First-principles data

We ran optB88-vdW//rev-vdW-DF2 on cleavage of the bond between Al and one CH3CH(CH2)CH3 ligand in Al(CH3CH(CH2)CH3)2(Me-amd)* yielding Al(CH3CH(CH2)CH3)(Me-amd)* and CH3CH(CH2)CH3* on the Al/Ru termination of RuAl(110) (Me-amd: N,N'-dimethylacetamidinate) (remark: this method puts whole depositions too far uphill) and found that its reaction energy (each species adsorbed separately) is -0.36 eV.

When the etch step HBr(g) → Br (on 1 Al) + H (on 1 O) (HBr splitting its H-Br bond, starting over Al and O) on hydroxylated α-Al2O3(1-102) with surface densities of 4.1 nm⁻² terminal OH and 4.1 nm⁻² bridging OH (1.22 nm² cell) is calculated with HSE06-D3(BJ)//r2SCAN+rVV10, the calculated gap of the thin slab with its surface states (before the step) is 6.15 eV, the highest occupied level of the slab (before the step, relative to vacuum) is -7.38 eV, the lowest unoccupied level of the slab (before the step, relative to vacuum) is -1.23 eV and the calculated gap of the thin slab with its surface states (with the products adsorbed) is 5.54 eV.

We ran r2SCAN-D4//ωB97X-D3(BJ) on the gas-phase abstraction Cu(iPr-amd) + O → Cu(CH3CH(CH2)NC(CH3)NCH(CH3)CH3) + OH (iPr-amd: N,N'-diisopropylacetamidinate) (remark: the same calculation in ωB97M-V missed its lab check on transition metals' reaction enthalpies) and found that its reaction enthalpy at 298 K is -91.3 kJ/mol.

When HfO2 in the polar orthorhombic Pca2_1 structure with S substituted on 1.56% of the anion sites (stress-free, Hf32O63S cell, lowest unconstrained path found for polarization reversal in 32 formula units) is calculated with r²SCAN (remark: not checked against measurements), the switching barrier is 48.4 meV per formula unit.

We ran r²SCAN on an O atom (bonded to 3 Ga; to 3 Ga and 1 Zn without the defect; 2.27 Å from the defect) at an O vacancy (charge +2; the missing O was bonded to 1 Ga and 3 Zn; nearest metals Zn at 2.2 Å, Ga at 2.3 Å, Zn at 2.5 Å, Zn at 2.6 Å and Ga at 3.1 Å) in amorphous In-Ga-Zn-O (In:Ga:Zn = 1:3:6) (remark: such values missed their lab check; a learned potential made the glass; includes a lasting rearrangement of the glass) and found that its quadrupole coupling C_Q of ¹⁷O is 5.65 MHz and its field-gradient asymmetry η is 0.36.

When brittle cleavage along a (0001) sheet of Co solutes occupying Ru lattice sites in ruthenium (P63/mmc, no. 194) (7.9 Co per nm² or 1 per 2 primitive cells of the plane, neutral cell, cut between atomic planes 2.13 Å apart) is calculated with r²SCAN (remark: not checked against measurements), the change in the rigid work of separation per Co atom (from the pure crystal's) is -0.43 eV, the peak traction (in rigid separation) is 36.3 GPa and the relative change in the peak traction (from the pure crystal's) is -8.5 %.

We ran r²SCAN on Na substituting for Ti in Ti2AlN (P63/mmc, no. 194) (remark: not checked against measurements) and found that its solution energy (against bulk Na and bulk Ti) is 3.42 eV.

We ran HSE on Cd substituting for In in ordered In0.5Al0.5P (P-4m2, no. 115) and found that its distance from the Cd atom to its nearest neighbour, P (charge 0) is 2.52 Å, its displacement of the Cd atom from the lattice site (charge 0) is 0.06 Å, its distance from the Cd atom to its nearest neighbour, P (charge -1) is 2.54 Å and its displacement of the Cd atom from the lattice site (charge -1) is 0.01 Å.